Computed values

- germanium dangling bond with three germanium neighbors after oxygen addition, close to the interface of GeO2 with Ge(001), located in Ge, interface 2 at a distance of 1.4 Å: HSE06 (remark: one site in one model; shallow levels aren't counted; a lower structure may be missing; the passivant also bonds to other atoms) charge state of lowest formation energy over the whole Ge band gap -1 e